First-principles data

ZrS2, neutral S-on-Zr antisite in a sheet, 36-atom cell by LDA (remark: doubtful) → conduction band minimum below the vacuum level 5.34 eV
(101)-oriented Co2B surface (space group I4/mcm, tetragonal), 6.4 Å thin film by PBEsol → E_vac − E_F 4.82 eV
(100)-oriented ordered Si1.5Ge0.5C surface (space group I-4m2, tetragonal), 8.2 Å thin film by PET-OMat-S (machine-learned potential) → surface energy 1.20 J/m²
chalcopyrite AgInSe2 (space group I-42d, tetragonal), neutral Cu at an interstitial site, 32-atom supercell, referenced to the pure elements by PBE → E_form 1.33 eV
Mg2PtAg (space group P4/mmm), neutral Mg vacancy, 32-atom cell, from the pure elements by MACE-MPA-0 (machine-learned potential) → E_form 1.91 eV
Ga3BiO7 (space group R3m, rhombohedral) by HSE06 → calculated VBM–CBM gap 1.83 eV
HgBa2CuO4 (space group P4/mmm, tetragonal), Hg-site Sb, 1-in-4 replacement by r2SCAN (remark: doubtful: it includes the strain energy of another functional's geometry) → energy of substitution -0.51 eV
(110)-oriented half-Heusler ScNiSb surface, 8.5 Å thin film by r2SCAN → ⟨d_NN⟩ 2.530 Å, height difference between the highest and lowest nuclei in the film 6.731 Å, smallest interatomic separation 2.422 Å
Na4MnN2S (space group P4/mmm, tetragonal), neutral antisite S on the N sublattice, supercell size: 32 atoms by PBEsol → maximum host-atom displacement Δr_max 0.786 Å
SnGe3Si2N8 (space group Pm) by GLLB-SC → calculated VBM–CBM gap 3.49 eV
CaSO4 (space group F-43m) by PBEsol → cell parameter a 8.458 Å, volumetric mass density 1.494 g cm⁻³, ⟨d_NN⟩ 1.595 Å, smallest interatomic separation 1.477 Å [experimental value: CaSO4 (anhydrite, Cmcm): density 2.963 g/cm³ (calculated from X-ray cell)]
BiSbTe3 (space group R3m), sheet, 2 layers by PET-OMat-S+D3(BJ) (machine-learned potential) → energy of cleavage 0.40 J/m²